Calculated properties

Formula; Space group; System; Theory; Remark; Result; expt.
rutile MgF2; P42/mnm; (001) surface, 10.8 Å film; PBEsol; doubtful: it includes the strain energy of another functional's geometry; surface energy σ 1.0 J/m2; -
Sn3N4; P31c; O substituting for N (site 4 of 4), 1 in 16; SevenNet-0+D3(BJ) (machine-learned potential); -; substitution energy -2.9 eV; -
SrCdAlSi2; P3m1; -; PET-OMat-S (machine-learned potential); -; bulk modulus B 46 GPa; -
alpha-quartz SiO2; P3221; (0001) surface, 5.5 Å film; r2SCAN; -; ionization potential (IP) 8.6 eV; SiO2 (amorphous): ionisation energy = 9.4 eV
GeSi2N4(010) surface; P2_1/m; 4.4 Å film; HSE06; -; calculated smallest direct gap 1.839 eV; -
SnGeSe3S; -; atomically thin sheet; SCAN; doubtful: it includes the strain energy of another functional's geometry; mixing energy relative to isostructural SnGeSe4 and SnGeS4 sheets 0.562 meV per atom; -
wurtzite AlAs; P6_3mc; P on the As site, 1 in 24; PBEsol; -; substitution energy -0.3 eV; -
Li2CuVS4; P-42m; -; BLYP; -; volume per atom 26 Å^3/atom; -
InGaSbAs(11-20) surface; R3m; 4.4 Å film; PBE; -; "average distance from each atom to its closest neighbor 2.560 angstrom; film thickness measured between the outermost atomic centers 3.183 angstrom; minimum atomic pair distance r_min 2.439 angstrom"; -
NaNbCl6; P21/c; -; HSE06@PBE; -; calculated band gap 3.9 eV; -
LaAu2; Imma; neutral La vacancy, 24-atom cell; PBE; -; N(E) within ~0.4 eV of E_F 0.666 states/eV per atom; -
TiTaAl4; Amm2; Ge substituting for Al (site 3 of 4), 1 in 24; LDA; -; N(E) within ~0.4 eV of E_F 0.464 states/eV per atom; -